Simulation summary

Ti4InC2As (space group #187)
functional: PET-OMAD-S (machine-learned potential)
VRH shear modulus G: 89.09 GPa
VRH Young's modulus: 221.4 GPa
C11: 248.8 GPa
C12: 90.02 GPa
C13: 88.21 GPa
C33: 259.3 GPa

zircon-type lanthanum orthovanadate
functional: vdW-DF-cx
lowest zone-centre optic mode frequency (negative when imaginary): 74.07 cm⁻¹

ordered Zr0.5Ti0.5Si (space group #11)
functional: PET-OMat-S (machine-learned potential)
formation energy per atom: -0.8 eV/atom

Ca2ThTe4 (space group #65)
functional: GGA-PBEsol
harmonic mean of the directional hole effective masses: 0.975 mₑ
VRH shear modulus G: 17.29 GPa
VRH Young's modulus: 42.69 GPa
Poisson's ratio (Voigt–Reuss–Hill average): 0.235
vL (polycrystal): 3.009 km s⁻¹
transverse sound velocity vt of the polycrystalline aggregate: 1.772 km s⁻¹